Computed values

silicon (Si) (space group Fd-3m), substitutional Zr solute on the Si site at a coherent (111) twin boundary, charge 0 / HSE06 on r2SCAN geometries (VASP) (remark: not checked against measurements; a lower structure may be missing) / segregation energy at the site closest to the fault plane (negative = bound) 0.028 eV / minimum segregation energy among sites near the fault, negative if attractive -0.523 eV
ruthenium (Ru) (space group P63/mmc), Nb replacing Ru at the I_1 fault, (0001) plane, / r2SCAN (remark: not checked against measurements) / segregation energy at the site closest to the fault plane (negative = bound) -0.179 eV
substitutional O at the Ni site 0.3 Å below the Ni/Si-terminated NiSi(111) surface, axes b < a < c, O relaxes off the site / rev-vdW-DF2 (remark: this method missed its lab check on pure metals; reference state: a whole plane shifted sideways, so it may depend on the slab's size) / E_seg (vs. equivalent site 4.0 Å deep, negative when this site is preferred) -1.66 eV
ZnSe (space group F-43m), Ga on Zn's site at the coherent twin boundary on (111), a rotation twin, charge +1 / PBEsol on r2SCAN geometries (remark: not checked against measurements) / dopant segregation energy at the site closest to the fault plane, taken from the side of the polar fault with the lower dopant energy, negative values meaning segregation is favored 0.005 eV / minimum segregation energy over sites near the planar fault, for the side of the polar fault on which the defect has the lower energy, negative if bound to the fault -0.003 eV
molybdenum (Mo) (space group Im-3m), substitutional Rh solute on the Mo site at a coherent (112) twin boundary / PBEsol on r2SCAN geometries (remark: not checked against measurements) / segregation energy at the site closest to the fault plane (negative = bound) -0.495 eV / minimum segregation energy among sites near the fault, negative if attractive -0.556 eV
P_Al defect in the topmost plane of the Al-terminated (100) surface of NiAl / rev-vdW-DF2 (remark: this method missed its lab check on pure metals; metastable, as the impurity lies lower away from the site; reference state: run without spin, though it may be magnetic) / E_seg (vs. equivalent site 5.7 Å deep, negative when this site is preferred) -1.20 eV
C (space group Fd-3m), Tl on C's site at the intrinsic stacking fault on (111), charge -1 / HSE06 on r2SCAN geometries (VASP) (remark: not checked against measurements) / segregation energy at the site closest to the fault plane (negative = bound) -1.070 eV
Zr (space group P63/mmc), Ca on Zr's site at the I2 stacking fault on (0001) / PBEsol on r2SCAN geometries (remark: not checked against measurements; the reference site may not be converged) / segregation energy at the site closest to the fault plane (negative = bound) 0.073 eV / minimum segregation energy among sites near the fault, negative if attractive 0.010 eV
iridium (Ir) (space group Fm-3m), O in an interstitial site at the intrinsic (111) stacking fault / PBEsol on r2SCAN geometries (remark: not checked against measurements) / segregation energy at the lowest-energy site in the fault (negative = bound) -0.047 eV
Ni in place of one Co atom 0.9 Å below the Co/Si-terminated CoSi(100) surface / BEEF-vdW on rescaled rev-vdW-DF2 geometries (remark: the same calculation in rev-vdW-DF2 missed its lab check on pure metals) / E_seg (vs. equivalent site 4.3 Å deep, negative when this site is preferred) -0.07 eV
RuAl (space group Pm-3m), Al on Ru's site at the antiphase boundary on (112), with a shift of 1/2[11-1], after sliding sideways from the ideal structure / RPBE on r2SCAN geometries (remark: not checked against measurements) / segregation energy at the site closest to the fault plane (negative = bound) -0.700 eV
silicon carbide (SiC) (space group F-43m), P substituting for Si at an extrinsic stacking fault (ESF) on (111), charge +1 / PBEsol on r2SCAN geometries (remark: not checked against measurements) / dopant segregation energy at the site closest to the fault plane, taken from the side of the polar fault with the lower dopant energy, negative values meaning segregation is favored 0.156 eV / minimum segregation energy over sites near the planar fault, for the side of the polar fault on which the defect has the lower energy, negative if bound to the fault 0.027 eV
W (space group Im-3m), Hf on W's site at the coherent twin boundary on (112) / r2SCAN (remark: not checked against measurements) / segregation energy at the site closest to the fault plane (negative = bound) -0.094 eV
C in place of one Ni atom 0.7 Å below the Ni-terminated δ-Ni2Si(100) surface, axes b < a < c, C relaxes off the site / RPBE on rescaled rev-vdW-DF2 geometries (remark: the same calculation in rev-vdW-DF2 missed its lab check on pure metals) / E_seg (vs. equivalent site 3.8 Å deep, negative when this site is preferred) -0.35 eV
Cu (space group Fm-3m), Fe on Cu's site at the coherent twin boundary on (111) / PBEsol on r2SCAN geometries (remark: not checked against measurements) / segregation energy at the site closest to the fault plane (negative = bound) 0.049 eV / minimum segregation energy among sites near the fault, negative if attractive -0.003 eV
indium phosphide (InP) (space group F-43m), Na in an interstitial site at the intrinsic (111) stacking fault, charge +1 / r2SCAN (VASP) (remark: not checked against measurements; uncertain by about 0.005 eV from the potential step across the fault) / minimum segregation energy over sites in the planar fault, for the side of the polar fault on which the defect has the lower energy, negative if bound to the fault -0.275 eV
titanium nitride (TiN) (space group Fm-3m), Mn replacing Ti at the peak of the γ-surface path for a 1/2[1-10] displacement on (110) / r2SCAN (remark: not checked against measurements) / segregation energy at the site closest to the fault plane (negative = bound) -0.501 eV
gallium arsenide (GaAs) (space group F-43m), interstitial He at the (111) extrinsic stacking fault, charge 0 / r2SCAN (VASP) (remark: not checked against measurements) / segregation energy at the most favorable site in or next to the fault (negative if bound) -0.190 eV
zinc telluride (ZnTe) (space group F-43m), substitutional S solute on the Te site at a coherent (111) twin boundary, a rotation twin, charge 0 / PBEsol on r2SCAN geometries (remark: not checked against measurements) / segregation energy at the site closest to the fault plane (negative = bound) 0.008 eV / minimum segregation energy among sites near the fault, negative if attractive 0.001 eV
tantalum (Ta) (space group Im-3m), substitutional Ca solute on the Ta site at a coherent (112) twin boundary, after sliding sideways from the ideal structure / PBEsol on r2SCAN geometries (remark: not checked against measurements; the reference site may not be converged) / segregation energy at the site closest to the fault plane (negative = bound) -0.244 eV
osmium (Os) (space group P63/mmc), substitutional Si solute on the Os site at the (0001) deformation fault (I2) / r2SCAN (remark: not checked against measurements; the reference site may not be converged) / segregation energy at the site closest to the fault plane (negative = bound) -0.442 eV
boron nitride (BN) (space group F-43m), substitutional Sc solute on the B site at a coherent (111) twin boundary, a rotation twin, charge 0 / HSE06 on r2SCAN geometries (remark: not checked against measurements) / segregation energy at the site closest to the fault plane (negative = bound) -0.123 eV / minimum segregation energy among sites near the fault, negative if attractive -0.572 eV
gallium antimonide (GaSb) (space group F-43m), substitutional Mg solute on the Ga site at a coherent (111) twin boundary, a rotation twin, charge -1 / HSE06 on r2SCAN geometries (remark: not checked against measurements) / dopant segregation energy at the site closest to the fault plane, taken from the side of the polar fault with the lower dopant energy, negative values meaning segregation is favored -0.012 eV
aluminum (Al) (space group Fm-3m), Cr replacing Al at the peak of the γ-surface path for a 1/6[11-2] displacement on (111) / r2SCAN (remark: not checked against measurements) / segregation energy at the site closest to the fault plane (negative = bound) 0.074 eV / minimum segregation energy among sites near the fault, negative if attractive -0.005 eV / change in fault energy per 1% of sites, estimated for a dilute random solid solution 4.0 mJ/m²
gallium nitride (GaN) (space group F-43m), substitutional In on the Ga site at the (111) intrinsic stacking fault, charge 0 / PBEsol on r2SCAN geometries (remark: not checked against measurements) / segregation energy at the site closest to the fault plane (negative = bound) -0.008 eV / minimum segregation energy among sites near the fault, negative if attractive -0.008 eV
zinc oxide (ZnO) (space group P63mc), As_O at the (11-20) prismatic stacking fault, with a shift of 1/2[1-101], charge -1 / HSE06 on r2SCAN geometries (remark: not checked against measurements) / segregation energy at the site closest to the fault plane (negative = bound) -0.492 eV
gold (Au) (space group Fm-3m), Mg replacing Au at the peak of the γ-surface path for a 1/6[11-2] displacement on (111) / r2SCAN (remark: not checked against measurements) / segregation energy at the site closest to the fault plane (negative = bound) 0.036 eV / minimum segregation energy among sites near the fault, negative if attractive -0.009 eV / change in fault energy per 1% of sites, estimated for a dilute random solid solution 0.7 mJ/m²
silver (Ag) (space group Fm-3m), substitutional Sc on the Ag site at the (111) intrinsic stacking fault / r2SCAN (VASP) (remark: not checked against measurements) / segregation energy at the site closest to the fault plane (negative = bound) 0.006 eV / minimum segregation energy among sites near the fault, negative if attractive 0.000 eV
gallium phosphide (GaP) (space group F-43m), substitutional Mg on the Ga site at the (111) intrinsic stacking fault, charge -1 / PBEsol on rescaled r2SCAN geometries (VASP) (remark: not checked against measurements; uncertain by about 0.005 eV from the potential step across the fault) / dopant segregation energy at the site closest to the fault plane, taken from the side of the polar fault with the lower dopant energy, negative values meaning segregation is favored -0.045 eV
aluminum nitride (AlN) (space group P63mc), As replacing N at the I_1 fault, (0001) plane,, charge 0 / HSE06 on r2SCAN geometries (remark: not checked against measurements) / segregation energy at the site closest to the fault plane (negative = bound) -0.262 eV
aluminum arsenide (AlAs) (space group F-43m), C_Al at the (110) APB, after sliding sideways from the ideal structure, charge +1 / PBEsol on r2SCAN geometries (remark: not checked against measurements; the reference site may not be converged) / segregation energy at the site closest to the fault plane (negative = bound) -1.443 eV
rhodium (Rh) (space group Fm-3m), interstitial C atom at a coherent twin interface on the (111) plane / RPBE on r2SCAN geometries (remark: not checked against measurements) / segregation energy at the lowest-energy site in the fault (negative = bound) 0.154 eV / minimum segregation energy among sites near the fault, negative if attractive 0.016 eV